Calculated properties

compound; theory; result; expt.
Fm-3m Mg2Si(110) on Fm-3m NaI(110), fit 2; r²SCAN+rVV10 with HSE06 band edges; "valence-band offset (Mg2Si minus NaI) 2.83 eV; conduction-band offset (Mg2Si minus NaI) -1.10 eV"; -
Sr3P2O8(01-12)/InP(110) heterojunction; r²SCAN+rVV10 with HSE06 band edges; "valence-band offset (Sr3P2O8 minus InP) -2.68 eV; conduction-band offset (Sr3P2O8 minus InP) 3.47 eV"; -
Fm-3m KI(100) on I4/mmm Sr4As2O(001); r²SCAN+rVV10 with HSE06 band edges; "valence-band offset (KI minus Sr4As2O) -2.08 eV; conduction-band offset (KI minus Sr4As2O) 0.885 eV"; -
GeSb2Te4(0001)/rhombohedral Al2O3(0001) heterojunction; r²SCAN+rVV10 with HSE06 band edges; "valence-band offset (GeSb2Te4 minus Al2O3) 2.41 eV; conduction-band offset (GeSb2Te4 minus Al2O3) -5.56 eV"; -
C2/m Ga4GeO8(20-1) on Pnnm InS(010); r²SCAN+rVV10 with HSE06 band edges; "valence-band offset (Ga4GeO8 minus InS) -2.31 eV; conduction-band offset (Ga4GeO8 minus InS) 0.0536 eV"; -
Fm-3m SrF2(111) on P4/nmm LaOF(101); r²SCAN+rVV10 with HSE06 band edges; "valence-band offset (SrF2 minus LaOF) -2.90 eV; conduction-band offset (SrF2 minus LaOF) -0.220 eV"; -
LiI(100)/Ag2GeS3(100) heterojunction; r²SCAN+rVV10 with HSE06 band edges; "valence-band offset (LiI minus Ag2GeS3) -0.268 eV; conduction-band offset (LiI minus Ag2GeS3) 3.07 eV"; -
RuP2(101)/OsP2(101) heterojunction; r²SCAN+rVV10 with HSE06 band edges; "valence-band offset (RuP2 minus OsP2) 0.0841 eV; conduction-band offset (RuP2 minus OsP2) -0.247 eV"; -
ZnTe(111)B/Ag2BaSnSe4(010) heterojunction; r²SCAN+rVV10 with HSE06 band edges; "valence-band offset (ZnTe minus Ag2BaSnSe4) 0.369 eV; conduction-band offset (ZnTe minus Ag2BaSnSe4) 1.53 eV"; -
Fm-3m CsF(100) on R-3m LiRhO2(10-14); r²SCAN+rVV10 with HSE06 band edges; "valence-band offset (CsF minus LiRhO2) -3.50 eV; conduction-band offset (CsF minus LiRhO2) 0.465 eV"; -
LiF(100)/NaRhO2(10-14) heterojunction; r²SCAN+rVV10 with HSE06 band edges; "valence-band offset (LiF minus NaRhO2) -4.86 eV; conduction-band offset (LiF minus NaRhO2) 3.74 eV"; -
Ia-3 Y2O3(110) on Fm-3m PbS(110); r²SCAN+rVV10 with HSE06 band edges; "valence-band offset (Y2O3 minus PbS) -2.32 eV; conduction-band offset (Y2O3 minus PbS) 2.91 eV"; -
Fm-3m YN(100) on Pca21 ZrO2(100); r²SCAN+rVV10 with HSE06 band edges; "valence-band offset (YN minus ZrO2) 2.22 eV; conduction-band offset (YN minus ZrO2) -2.22 eV"; -
AlInP2(100) [zincblende (110)]/InGaP2(100) [zincblende (110)] heterojunction; r²SCAN+rVV10 with HSE06 band edges; "valence-band offset (AlInP2 minus InGaP2) -0.288 eV; conduction-band offset (AlInP2 minus InGaP2) 0.118 eV"; -
CaSe(100)/BaSnO3(100) heterojunction, fit 2; r²SCAN+rVV10 with HSE06 band edges; "valence-band offset (CaSe minus BaSnO3) 1.49 eV; conduction-band offset (CaSe minus BaSnO3) 1.76 eV"; -
MgS(100)/Na2Te(111) heterojunction; r²SCAN+rVV10 with HSE06 band edges; "valence-band offset (MgS minus Na2Te) -0.882 eV; conduction-band offset (MgS minus Na2Te) 0.232 eV"; -
BaMgF4(010)/PbTe(110) heterojunction; r²SCAN+rVV10 with HSE06 band edges; "valence-band offset (BaMgF4 minus PbTe) -5.16 eV; conduction-band offset (BaMgF4 minus PbTe) 3.92 eV"; -
orthorhombic SrZrO3(010)/LaSF(001) heterojunction; r²SCAN+rVV10 with HSE06 band edges; "valence-band offset (SrZrO3 minus LaSF) -1.18 eV; conduction-band offset (SrZrO3 minus LaSF) 1.77 eV"; -
Fm-3m NaCl(100) on I-42d CdSnAs2(100); r²SCAN+rVV10 with HSE06 band edges; "valence-band offset (NaCl minus CdSnAs2) -2.58 eV; conduction-band offset (NaCl minus CdSnAs2) 3.92 eV"; -
InP(110)/BaSnF6(01-12) heterojunction; r²SCAN+rVV10 with HSE06 band edges; "valence-band offset (InP minus BaSnF6) 4.94 eV; conduction-band offset (InP minus BaSnF6) -1.42 eV"; -
monoclinic Al2O3(100)/GaAs(110) heterojunction, fit 2; r²SCAN+rVV10 with HSE06 band edges; "valence-band offset (Al2O3 minus GaAs) -2.32 eV; conduction-band offset (Al2O3 minus GaAs) 3.01 eV"; the interface of GaAs with Al2O3: valence band offset 3.67 eV (GaAs's edge is the higher, film, HR-XPS core-level), conduction band offset 2.09 eV (Al2O3's edge is the higher, (100) face, ALD film on S-passivated n-GaAs, XPS and energy loss)
Sb2Te3(0001)/Ag4SiO4(101) heterojunction; r²SCAN+rVV10 with HSE06 band edges; "valence-band offset (Sb2Te3 minus Ag4SiO4) 0.716 eV; conduction-band offset (Sb2Te3 minus Ag4SiO4) -0.870 eV"; -
Na2Se(111)/Ge2As2Te5(0001) heterojunction; r²SCAN+rVV10 with HSE06 band edges; "valence-band offset (Na2Se minus Ge2As2Te5) -0.293 eV; conduction-band offset (Na2Se minus Ge2As2Te5) 2.20 eV"; -
ZnRh2O4(111)/hexagonal MoTe2(0001) heterojunction; r²SCAN+rVV10 with HSE06 band edges; "valence-band offset (ZnRh2O4 minus MoTe2) -0.526 eV; conduction-band offset (ZnRh2O4 minus MoTe2) 1.20 eV"; -
ThO2(111)/BaZnO2(10-10) heterojunction; r²SCAN+rVV10 with HSE06 band edges; "valence-band offset (ThO2 minus BaZnO2) -0.906 eV; conduction-band offset (ThO2 minus BaZnO2) 1.14 eV"; -
P42/mnm ZnF2(101) on Pmn21 Te2SO7(110); r²SCAN+rVV10 with HSE06 band edges; "valence-band offset (ZnF2 minus Te2SO7) -1.74 eV; conduction-band offset (ZnF2 minus Te2SO7) -0.408 eV"; -
Fm-3m KF(100) on Pnnm CaBr2(100); r²SCAN+rVV10 with HSE06 band edges; "valence-band offset (KF minus CaBr2) 0.528 eV; conduction-band offset (KF minus CaBr2) 3.04 eV"; -
Fm-3m Xe(111) on C2/m NiPS3(001); r²SCAN+rVV10 with HSE06 band edges; "valence-band offset (Xe minus NiPS3) -1.21 eV; conduction-band offset (Xe minus NiPS3) 2.76 eV"; -
KBr(100)/TiO2(100) [P42/mnm] heterojunction; r²SCAN+rVV10 with HSE06 band edges; "valence-band offset (KBr minus TiO2) 1.38 eV; conduction-band offset (KBr minus TiO2) 3.53 eV"; -
InP(110)/Lu2O3(110) heterojunction; r²SCAN+rVV10 with HSE06 band edges; "valence-band offset (InP minus Lu2O3) 1.86 eV; conduction-band offset (InP minus Lu2O3) -2.48 eV"; -
Fm-3m LiF(100) on Pnma LaYO3(100); r²SCAN+rVV10 with HSE06 band edges; "valence-band offset (LiF minus LaYO3) -3.68 eV; conduction-band offset (LiF minus LaYO3) 1.81 eV"; -
cubic ZnS(110)/LiC(112) heterojunction, fit 2; r²SCAN+rVV10 with HSE06 band edges; "valence-band offset (ZnS minus LiC) 1.28 eV; conduction-band offset (ZnS minus LiC) 0.0398 eV"; -